Computed values

crystal, symmetry, system, theory, remark, result
"aqueous conversion of [Fe(C2H8N2)(H2O)4]²⁺ (octahedral, quintet, ligand bound by 2 amine N) to [Fe(C2H8N2)(H2O)3]²⁺ (trigonal bipyramidal, quintet, ligand bound by 2 amine N)", -, "balanced by liquid water; ligand, in any protonation state: ethylenediamine", ωB97M-V/SMD//B3LYP-D4 with no outer waters, not checked against measurements, standard Gibbs energy change at 25 °C 16.1 kJ mol⁻¹
gaseous Mo(PF3)5, -, name: pentakis(trifluorophosphine)molybdenum, ωB97M-V without VV10//ωB97X-D3(BJ), -, net dipole moment 2.17 D
GaMe adsorbed on α-cristobalite SiO2(101) with 4.9 single silanols per nm², -, "coverage 0.61 per nm², intact", HSE06-D3//r2SCAN+rVV10, "the same calculation in r2SCAN+rVV10 missed its lab check; at best metastable, as a reacted form is lower in r2SCAN+rVV10", adsorption energy (negative if bound) -0.76 eV
monoclinic (P21/c) Hf0.5Zr0.5O2 with Al on 6.25% of the cation sites and Ta on 6.25% of the cation sites, -, "clamped to the polar phase's (001) plane at -2% biaxial strain, in its own lowest orientation, one quasi-random Hf14Zr14Al2Ta2O64 cell", DFT (LDA), not checked against measurements, pseudocubic short-axis length 4.859 angstrom; intermediate pseudocubic lattice parameter 5.089 angstrom; longest pseudocubic lattice parameter 5.282 angstrom
3C-SiC, F-43m, "niobium on the carbon site, charge +3, Nb relaxed off the site, like an interstitial beside a vacancy, no free-carrier scattering, 1e20 defects/cm³", HSE06 (partly with r2SCAN force constants) + T-matrix and Boltzmann transport, the same calculation in r2SCAN missed its lab check on dopants that give free carriers; the defect's scattering is probably a little low, mode-averaged phonon-defect scattering rate at ν = 2 THz 1.3 ns⁻¹; mode-averaged phonon-defect scattering rate at ν = 3 THz 9.9 ns⁻¹; mode-averaged phonon-defect scattering rate at ν = 4 THz 85 ns⁻¹; mode-averaged phonon-defect scattering rate at ν = 6 THz 430 ns⁻¹; mode-averaged phonon-defect scattering rate at ν = 8 THz 240 ns⁻¹; mode-averaged phonon-defect scattering rate at ν = 12 THz 210 ns⁻¹
Cu, Fm-3m, "substrate-free layer, 1.86 nm thick, parallel to the (111) plane, 9 atomic layers, with 9 N atoms/nm² adsorbed in an ordered layer on the top face, 300 K, current along [1-21]", DFT-r2SCAN, not checked against measurements; the adsorbed layer is unstable against desorbing as molecules, ballistic-limit G/W (chemical potential shift Δμ = -0.2 eV) 21.9 G₀/nm; ballistic-limit G/W (chemical potential shift Δμ = -0.1 eV) 21.7 G₀/nm; ballistic-limit G/W (chemical potential shift Δμ = +0.1 eV) 20.7 G₀/nm; ballistic-limit G/W (chemical potential shift Δμ = +0.2 eV) 19.8 G₀/nm
"(NH2 + H)/GaN(10-10) (one Ga-NH2 bond per top Ga, one N-H bond per top N)", -, "surface N atom (bonded to 2 H and Ga; accepting 2 H bonds from N, donating an H bond to N; level with the surface's top heavy atom; one of 6 alike)", PBEsol ΔSCF on r2SCAN+rVV10 geometries, "its lab check passed, but had no case like this", binding energy E_b of the nitrogen 1s level with respect to the vacuum level on a scale anchored to one measured peak 401.98 eV; N 1s CLS relative to the substrate component 0.75 eV
tBuOH adsorbed on bare C54-TiSi2(001), -, "coverage 0.64 per nm², intact", rev-vdW-DF2, "the thin slab distorts; the surface is metastable, as it has a lower form", "min. d(O–Ti), adsorbate O to surface Ti 2.16 angstrom"
amorphous ternary oxide containing indium and zinc in a mole ratio of 1 to 1, -, "O atom (of a hydroxyl; neighbours Zn at 2.06 Å (which has 4 O), In at 2.30 Å (6 O), In at 2.37 Å (6 O); H at 0.970 Å; 0.97 Å from the defect) at interstitial H (charge -1; as a hydroxyl; nearest metals Zn at 2.7 Å, In at 2.7 Å, In at 2.8 Å, Zn at 2.8 Å and In at 3.0 Å)", DFT-r2SCAN, "such values missed their lab check; a learned potential made the glass; it may ionize in a larger cell; metals trap two of the electrons, and in HSE06 such forms are almost never as stable as charge +1; includes a lasting rearrangement of the glass", C_Q (e²qQ/h) of ¹⁷O -6.55 MHz; asymmetry parameter η of the electric field gradient tensor 0.17
rhombohedral BaTiO3, -, arsenic on the oxygen site, DFT-HSE06, a further charge may be stable; not checked against measurements, upper limit of the stable charge-state range 5 e; lowest value of q among the stable charge states -1 e
"t-HfO2 (112) slab in vacuum (P42/nmc, 8 cation layers)", -, "indexed on a 3.6 × 3.6 × 5.2 Å cell, with 1 × (O replaced by 2 F) on each face per 36 Å² cell", HSE06 on r2SCAN+rVV10 geometries, not checked against measurements; it may have no barrier to the lower form; only metastable; the k-mesh can miss a band edge, "EA (bulk band edge, mean of both faces) 3.69 eV"
"Si(111), with one H on each top Si atom, after adsorbing 5.2 HCl per nm²", -, "removal of one surface atom as SiCl4(g), 1.15 nm² cell", rev-vdW-DF2//r2SCAN+rVV10, "not checked against measurements; a rebuilt layer, which a real surface needn't reach; an upper bound", "ΔE_removal at the most favorable site found, with any ligands drawn from the surface 1.45 eV"
coincidence interface of Rh(111) with bcc Ta(110), -, "matched at 6:5 surface cells, rotated by 19.5°, Ta strained by -0.4% and -2.4%", RPBE, the same calculation in r2SCAN missed its lab check; an idealized interface, adhesion work 4.57 J m-2
amorphous ternary oxide containing gallium and zinc in a mole ratio of 5 to 1, -, "O atom (bonded to 3 Ga at 1.86 to 1.93 Å) (the 3rd highest in coupling of 3 such), defect-free, quenched sample 1", r2SCAN with semicore states, such values missed their lab check; a learned potential made the glass, C_Q (e²qQ/h) of ¹⁷O 4.85 MHz
interstitial H in the Mo(110) subsurface, -, "the most weakly bound atom of an adsorbed layer of 10.7 H atoms/nm² (6 per cell), with the others left on the surface, most stable site 2.15 to 4.3 Å deep", rev-vdW-DF2, -, vertical position of H above the clean surface's outermost atoms -3.23 angstrom; nearest H–Mo separation 1.84 angstrom; r(H···H) to the closest other H in the layer 4.80 angstrom; H Bader charge -0.48 e
CO-covered Si-terminated (10-11) surface of hexagonal MoSi2, -, 1.07 nm² cell, r2SCAN+rVV10//rev-vdW-DF2, not checked against measurements; the surface itself rearranges; at best metastable in rev-vdW-DF2, mean adsorption energy per adsorbate at 13.1 per nm² (negative values mean binding) -0.63 eV